## TlInS2 (thallium indium sulfide) in R3m, #160
SCAN results
enthalpy of formation: -0.7 eV per atom